Calculated properties

At the Boltzmann equation in the hybrid HSE06 level, CoKO$_2$ in P4/nmm (temperature: 300) shows a HSE06 mean relative line width of the phonon modes at 300 K from the Peierls-Boltzmann equation of 2.00 % and an off-diagonal fraction κ$_{OD}$/κ$_L$ at 300 K from phonon Boltzmann transport at the HSE06 level of 3.00 %.

At the Boltzmann equation in the hybrid HSE06 level, LiNiO$_2$ in C2/m (temperature: 300) shows a HSE06 mean relative line width of the phonon modes at 300 K from the Peierls-Boltzmann equation of 2.58 % and an off-diagonal fraction κ$_{OD}$/κ$_L$ at 300 K from phonon Boltzmann transport at the HSE06 level of 2.42 %.

According to Boltzmann equation in the hybrid HSE06, Cs$_2$FeO$_4$ in Pnma (temperature: 300) has a HSE06 mean relative line width of the phonon modes at 300 K from the Peierls-Boltzmann equation of 28.10 %.

At the Boltzmann equation in the hybrid HSE06 level, O$_2$W in Fm$\bar{3}$m (temperature: 300) shows a HSE06 mean relative line width of the phonon modes at 300 K from the Peierls-Boltzmann equation of 0.90 % and an off-diagonal fraction κ$_{OD}$/κ$_L$ at 300 K from phonon Boltzmann transport at the HSE06 level of 0.73 %.

According to Boltzmann equation in the hybrid HSE06, Ba2SrTeO6 in R-3 (temperature: 300) has a HSE06 mean relative line width of the phonon modes at 300 K from the Peierls-Boltzmann equation of 8.75 %.

According to Boltzmann equation in the hybrid HSE06, Cs$_3$CuSiTe$_4$ in Cm (temperature: 300) has a HSE06 mean relative line width of the phonon modes at 300 K from the Peierls-Boltzmann equation of 8.39 %.

According to Boltzmann equation in the hybrid HSE06, AsK$_3$LiNa$_2$P$_{17}$ in P1 (temperature: 300) has a HSE06 mean relative line width of the phonon modes at 300 K from the Peierls-Boltzmann equation of 8.07 %.

According to Boltzmann equation in the hybrid HSE06, BaF$_6$Hf in R$\bar{3}$ (temperature: 300) has a HSE06 mean relative line width of the phonon modes at 300 K from the Peierls-Boltzmann equation of 17.65 %.